[r2SCAN] MgGeO3 (C222_1, orthorhombic): electronic permittivity by r2SCAN = 2.68
[r2SCAN] Ba3Mo2As4 (Cm): volume = 28.3 Å³ per atom
[r²SCAN+rVV10] Y2SbO5 (P2_1/c, monoclinic): volume = 13.6 Å³ per atom
[r²SCAN+rVV10] Ag3Sb (Pm-3m, cubic): density = 9.78 g/cm³, cohesive energy = 3.03 eV/atom, states at Fermi level = 0.276 per eV per atom [measured: Ag3Sb (dyscrasite, Pmm2): density 9.74 g/cm³]
[HSE06] Ba8Mn8O21 (C2, monoclinic): mean altermagnetic splitting in HSE06 = 0.036 eV
[r²SCAN+rVV10] VBi3 (Pnma, orthorhombic): largest atomic moment = 1.79 μB, magnetisation = 0.00 T, size of the spin polarisation at Fermi level = 0.00 %, lead of parallel spins over the best other order = -182 meV per magnetic atom
[r2SCAN] Pd3C2 (P-31m): volume = 13.2 Å³ per atom
[r2SCAN] Cu3MoO6 (P-1, triclinic): density = 5.33 g/cm³, cohesive energy = 4.63 eV/atom, states at Fermi level = 0.211 per eV per atom
[r2SCAN] MnCo2Al4 (R-3m, rhombohedral): formation energy = -0.41 eV per atom
[r2SCAN] Sc3B4 (Immm, orthorhombic): volume = 12.0 Å³ per atom
[r²SCAN+rVV10] ScMg3TiSb4 (C2): net magnetic moment = 0.00 μB per atom
[r²SCAN+U] Ni3Fe2O6 (C2/m): calculated band gap = 2.20 eV
[r2SCAN] TiNbSn2 (Pmm2): volume = 20.3 Å³ per atom
[r2SCAN] LiFeCr4S8 (P-1, triclinic), (001) face: surface energy = 0.50 J/m²
[HSE06, with r²SCAN's spin-orbit correction] PbMg2O4 (R3m, rhombohedral), light: lamp, lifetime: 1, gap: HSE06, bands: semilocal: calculated band gap in the cell = 1.57 eV
[HSE06] BaCaB4C4 (P2/c, monoclinic): calculated band gap = 0.00 eV
[r²SCAN+rVV10] V2Au3P3 (R-3m, rhombohedral): net magnetic moment = 0.00 μB per atom
[r2SCAN] SrAl3Ge2 (P-3m1, trigonal): density = 3.91 g/cm³, cohesive energy = 3.75 eV/atom, states at Fermi level = 0.146 per eV per atom
[r²SCAN with spin-orbit coupling in second variation] NbFe2B4 (Immm, orthorhombic): orbital moment of the most magnetic atom in r2SCAN = 0.047 μB
[r2SCAN] Ga2MoO5 (P-1, triclinic): formation energy = -2.05 eV per atom
[r2SCAN] Ni6AlSi (P4/mmm, tetragonal): largest atomic moment = 0.26 μB, magnetisation = 0.17 T, size of the spin polarisation at Fermi level = 72 %, lead of parallel spins over the best other order = 12 meV per magnetic atom
[r2SCAN] VZnC (P2_1/m, monoclinic): density = 6.51 g/cm³, energy above competing phases = 77 meV/atom, cohesive energy = 4.91 eV/atom, states at Fermi level = 0.45 per eV per atom
[r²SCAN+U] ZnMn4O5 (I4/m, tetragonal): largest atomic moment = 4.23 μB, magnetisation = 0.00 T, lead of parallel spins over the best other order = -64 meV per magnetic atom
[PET-OMat, harmonic, on a structure that the potential relaxed and DFT didn't] Pt2Au2IrO5 (Pm): lowest optical phonon at Γ (negative if imaginary) by a learned potential = 5 cm⁻¹, highest phonon at Γ without the LO shift by a learned potential = 725 cm⁻¹, lowest phonon among the waves that double the cell (negative if imaginary) by a learned potential = -19 cm⁻¹, most imaginary phonon (negative, or 0 if there is none) by a learned potential = -19 cm⁻¹, top of the phonon spectrum by a learned potential = 730 cm⁻¹
[PBEsol+DMFT at 600 K with a fixed double counting, paramagnetic] MoRu3 (P63/mmc): paramagnet's gap by DMFT = 0.0 eV, mass enhancement by DMFT = 1.14, electronic heat capacity coefficient γ by DMFT, per formula unit = 11.2 mJ/(mol K²), largest instantaneous local moment along one axis by DMFT = 1.77 μB, paramagnet's largest lasting local moment along one axis by DMFT = 0.09 μB
[HSE06] LaCo2AlO5 (P-1, triclinic): formation energy = -2.51 eV per atom
[r²SCAN+rVV10] Zr2SnO5 (P4/mmm, tetragonal): density = 4.82 g/cm³, energy above competing phases = 337 meV/atom, cohesive energy = 6.59 eV/atom
[r2SCAN] Ti2Co2In (P4/mbm, tetragonal): density = 7.41 g/cm³, energy above competing phases = 95 meV/atom, cohesive energy = 4.50 eV/atom, states at Fermi level = 0.89 per eV per atom
[r²SCAN+rVV10] NiGaAlS4 (P4122): largest atomic moment = 1.39 μB, magnetisation = 0.00 T, lead of parallel spins over the best other order = -20.9 meV per magnetic atom
[r2SCAN] MgRhIr2Zn6 (Cmmm): density = 10.82 g/cm³, energy above competing phases = 76 meV/atom, cohesive energy = 3.31 eV/atom, states at Fermi level = 0.33 per eV per atom
[r²SCAN+U] Mn2HfO6 (P-31m, trigonal): density = 6.91 g/cm³, energy above competing phases = -7 meV/atom
[r²SCAN+U] Cu5FeSc6O13 (P3m1, trigonal): density = 4.47 g/cm³, energy above competing phases = 58 meV/atom